Calculated properties

We ran GGA-PBEsol on CsAuF4 (space group P4/mmm) and found that its volume is 19.8 Å³/atom.

When Ag2HgSnSSe3 (space group Cm, monoclinic) is calculated with r²SCAN, the ΔE_f is -0.29 eV/atom.